DFT results

According to r2SCAN+rVV10//rev-vdW-DF2, *MoO₂F → *MoOF + *O over Mo(110) (remark: the same calculation in rev-vdW-DF2 missed its lab check) has an ETS − EIS, with the adsorbed reactant as initial state of 0.22 eV. At the r2SCAN+rVV10//rev-vdW-DF2 level, the reaction Ru(C2H5)(Cp)* → Ru(C2H5)* + (Cp)* on Ru(10-15) (remark: the same calculation in rev-vdW-DF2 missed its lab check) shows an ETS − EIS, with the adsorbed reactant as initial state of 0.23 eV.